monoclinic CdCa2Se3 (Cc, monoclinic), (010)-oriented surface
functional: r²SCAN+rVV10
ionization potential: 5.78 eV

takedaite (Ca3B2O6), (0001)-oriented surface
functional: DFT-r2SCAN
ionization potential: 5.46 eV